Calculations on CH3CH(CH3)NC(CH2)NC(CH3)CH3 on Al/Cu-terminated η2-CuAl(001) (axis setting b < c < a) with rev-vdW-DF2 yield a closest C(ads)–Cu(surf) contact of 2.19 angstrom, a closest N(ads)–Al(surf) contact of 1.89 angstrom, a closest C(ads)–Al(surf) contact of 2.10 angstrom, a maximum C-C bond length within the adsorbate of 1.54 angstrom and a longest carbon-nitrogen bond length in the adsorbate of 1.49 angstrom.